Formula	Case	Method	Remark	Result
a-SiO₂ surface with OH coverage of 4.1 nm⁻²	etch step (*O)2SiF2 + ClF3(g) → (*O)SiF3 + *OClF2 (ClF3 breaking the Si-O back bond; once the site has reacted with 1 HF), at the Si that starts bonded to F at 1.57, F at 1.58, O at 1.60 and O at 1.61 Å, whose 1.61 Å bond breaks, 1.45 nm² cell	HSE06-D3(BJ)//r2SCAN+rVV10 with a ωB97M-V cluster correction	not checked against measurements; one patch of a glass that a learned potential made; one site of one small amorphous model; the surface is metastable, as it has a lower form	binding energy of the reactant to the surface (negative if bound) -0.43 eV; reaction energy from separated reactants to product -0.50 eV
H-terminated Si(110) (one H per surface Si atom)	etch step (*Si)(*SiH)2SiH + Br2(g) → (*Si)(*SiH)2SiBr + HBr(g) (Br2 replacing H), 1.25 nm² cell	r2SCAN+rVV10	not checked against measurements	binding energy of the reactant to the surface (negative if bound) -0.30 eV; ΣE(isolated products) − ΣE(isolated reactants) -1.95 eV
InN(0001) with H background coverage around the reaction site	reaction GeH4(g) + NH2* → NH(GeH3)* + H2(g) (exchange with a surface group; the two bonds swap partners) at a surface In atom, H on three top atoms in four, a neighbouring In bears H, 1.30 nm² cell	RPBE//r2SCAN+rVV10	not checked against measurements; the surface rearranged as it relaxed	binding energy before reaction (negative if bound) 0.03 eV; energy change on going from the separated reactants to the separated products 0.58 eV; reaction energy excluding product desorption (separated reactants to adsorbed products) 0.58 eV; energy needed to release the adsorbed product into the gas phase 0.01 eV
bare monoclinic HfO2(-111)	etch step *HfCl + HCl(g) → *HfCl-Cl + H (on 1 O), where Cl is shared with Hf (HCl splitting its H-Cl bond; once the site has reacted with 1 HCl), 1.31 nm² cell	RPBE//r2SCAN+rVV10	not checked against measurements	initial-state adsorption energy E_ads (negative values indicate binding) -0.20 eV
clean InSb(110) surface	reaction Zn(C2H5)2(g) → ZnC2H5* + C2H5* (dissociative adsorption; ZnC2H5 goes to the Sb atom and C2H5 to the In atom) at two bonded surface atoms (bare In and bare Sb), 1.80 nm² cell	HSE06-D3(BJ)//r2SCAN+rVV10	not checked against measurements	binding energy before reaction (negative if bound) -1.08 eV; reaction energy relative to the separated reactants -1.29 eV
hydroxylated α-phase Al₂O₃(0001) at 15.3 bridging OH per nm²	reaction O-H* + Al(iPr)3 → O-Al(iPr)2* + C3H8 (first ligand exchange), 1.37 nm² cell	rev-vdW-DF2//r2SCAN+rVV10	not checked against measurements	initial-state adsorption energy ΔE_ads (negative if energetically favourable) -1.42 eV; final-state energy with the by-product desorbed, referenced to the isolated reactants -2.62 eV; reaction energy from separated reactants to separated products at the most favorable site found -2.78 eV; energy change on going from infinitely separated reactants to surface-bound products, before any desorb -3.00 eV; energy change on desorption of the product molecule (adsorbed → gas) 0.38 eV
β-ZrF4(100)	ligand transfer F* + SiBr4 → Br* + SiFBr3, which hands Br to a top Zr atom (originally bonded to 6 F), 1.54 nm² cell	r2SCAN+rVV10	not checked against measurements	initial-state adsorption energy E_ads (negative values indicate binding) -0.58 eV; E(adsorbed products) − E(separated reactants) -0.72 eV; reaction energy from the separated reactants to the separated products, in the surface's lowest form found -0.31 eV
2×1-reconstructed Si₀.₅Ge₀.₅(100) surface, one Cl per dimer atom	etch step (*Ge)SiCl3 + Cl(g) → *Ge• + SiCl4(g) (Cl• breaking the last Si-Ge back bond, from the Si side; once the site has reacted with 2 Cl2), at a site where one Si atom starts bonded to Cl at 2.07, Cl at 2.07, Cl at 2.09, Cl at 2.68, Ge at 2.55 Å, 1.22 nm² cell	r2SCAN+rVV10	not checked against measurements; includes the strain of a crowded layer; one random arrangement of the alloy; without the halogen atom's spin-orbit coupling	initial-state adsorption energy E_ads (negative values indicate binding) -0.40 eV
bare Ge(001)-2×1 surface	reaction H2S(g) → SH* + H* (dissociative adsorption) at the two atoms of one dimer (bare Ge and bare Ge), 2.56 nm² cell	rev-vdW-DF2//r2SCAN+rVV10	not checked against measurements	binding energy before reaction (negative if bound) -0.66 eV; reaction energy relative to the separated reactants -1.37 eV
NH₂/NH-terminated β-Si₃N₄(0001) (6.0 and 6.0 nm⁻², respectively)	reaction N-H* + Sn(iPr)(NMe2)3 → N-Sn(iPr)(NMe2)2* + HNMe2 (first ligand exchange), 1.50 nm² cell	rev-vdW-DF2//r2SCAN+rVV10	not checked against measurements	initial-state adsorption energy ΔE_ads (negative if energetically favourable) -0.83 eV; final-state energy with the by-product desorbed, referenced to the isolated reactants -0.48 eV; reaction energy from separated reactants to separated products at the most favorable site found -0.60 eV; energy change on going from infinitely separated reactants to surface-bound products, before any desorb -0.02 eV
uncovered GaAs (110) crystal face	etch step CH3F(g) → CH3 (on 1 As) + F (on 1 Ga) (CH3F breaking its C-F bond), 1.35 nm² cell	r2SCAN+rVV10	not checked against measurements	binding energy of the reactant to the surface (negative if bound) -0.46 eV; reaction energy from separated reactants to product -1.54 eV
six-coordinated surface site of ScF₃(100)	ligand transfer F* + Si(CH3)4 → CH3* + SiF(CH3)3, which hands CH3 to a top Sc atom (originally bonded to 6 F), 1.62 nm² cell	HSE06-D3(BJ)//r2SCAN+rVV10	not checked against measurements	initial-state adsorption energy E_ads (negative values indicate binding) -0.89 eV; energy change of reaction, separated reactants to products after desorption 1.30 eV; E(adsorbed products) − E(separated reactants) 0.45 eV; energy of the desorbed gaseous product relative to its adsorbed state 0.85 eV; reaction energy from the separated reactants to the separated products, in the surface's lowest form found 0.99 eV
GaN (101̄0) surface, otherwise clean	reaction SiH2Cl2(g) + NH2* → NH(SiH2Cl)* + HCl(g) (exchange with a surface group; the two bonds swap partners) at a surface Ga atom, a neighbouring N bears H, 1.32 nm² cell	rev-vdW-DF2//r2SCAN+rVV10	not checked against measurements	binding energy before reaction (negative if bound) -0.96 eV; energy change on going from the separated reactants to the separated products -0.34 eV; reaction energy excluding product desorption (separated reactants to adsorbed products) -0.63 eV; energy needed to release the adsorbed product into the gas phase 0.29 eV